Task: estimate the DFT (r2SCAN) result for trigonal Mn$_2$Pd$_3$Ge (P$\bar{3}$m1) (at 6 GPa).
Answer: net moment 1.48 μB/atom

Task: estimate the DFT (r2SCAN) result for cubic W$_4$Ta$_3$Mo$_9$ (Pm$\bar{3}$m) (+0.8% biaxial strain in the (110) plane).
Answer: density of states within about 0.4 eV of the Fermi level 0.428 states/eV per atom, energy relative to the unstrained cell 2.353 meV/atom and mean in-plane stress, positive in tension 3.252 GPa

Q: What does r2SCAN-L give for tetragonal Ta$_8$Co (I4/mmm)?
A: The calculated band gap is 0.00 eV.

Task: estimate the RPA@r2SCAN result for orthorhombic Pt$_2$CuAl (Pmmm).
Answer: energy relative to the P4/mmm structure 3.92 meV/atom

Task: estimate the hybrid DFT (HSE06) result for monoclinic BaSrLaTaO$_6$ (Cm).
Answer: energy of formation -3.23 eV/atom

Q: What does HLE17 give for tetragonal ZrSi$_5$C$_6$ (P$\bar{4}$m2)?
A: The mean electron mass is 1.07 m_e.

Q: What does DFT (PBEsol) give for monoclinic Pd$_3$Ni$_2$ (C2/c) (spins alternating (001) planes)?
A: The density of states within about 0.2 eV of the Fermi level is 2.205 states/eV per atom, the largest spin moment on one atom is 0.655 μB and the energy relative to the ferromagnetic start is 70.36 meV per Ni atom.

Task: estimate the SevenNet-l3i5 (machine-learned potential) result for tetragonal SmLuSi (I4/mmm).
Answer: shear modulus (Hill average) 24.08 GPa, Young's modulus (Hill average) 64.79 GPa, elastic constant C11 88.56 GPa, elastic constant C12 57.65 GPa, elastic constant C13 51.70 GPa and elastic constant C33 138.8 GPa